(001)-oriented TiTa2O3 surface (P4/mmm) by r2SCAN => surface energy 1.98 J/m²
CdZn4Be3Se8 (P1) by r2SCAN => shear modulus 33 GPa, Young's modulus 86 GPa